Simulation summary

At the r2SCAN on HSE06 geometries level, Ag on Ti's site in tetragonal SrTiO3 in I4/mcm (charge -2, spin 1/2, about Ci symmetry) (remark: some of the distortion may be the host's own) shows a net spin on all the Ag atoms of 0.50 electrons, a net spin on all the O atoms of 0.45 electrons, a net spin on all the Sr atoms of -0.01 electrons and a net spin on all the Ti atoms of 0.07 electrons.
According to DFT-HSE06, Ag on Ga's site in β-Ga2O3 in C2/m (charge +1, spin 1/2, on the Ga site with 6 O at a mean 2.00 Å, about C1 symmetry) has a net spin on all the Ag atoms of 0.30 electrons, a net spin on all the Ga atoms of 0.00 electrons and a net spin on all the O atoms of 0.70 electrons.